compound  space group  functional  result
CrTa₂O₅N  Cm  r²SCAN+U  mean Bader charge on chromium atoms 1.89 e; mean Bader charge on tantalum atoms 2.96 e; mean Bader charge on oxygen atoms -1.27 e; mean Bader charge on nitrogen atoms -1.49 e
MnPtGeO₆  P3̄1c  r²SCAN+U  mean Bader charge on manganese atoms 2.04 e; mean Bader charge on platinum atoms 1.70 e; mean Bader charge on germanium atoms 2.55 e; mean Bader charge on oxygen atoms -1.05 e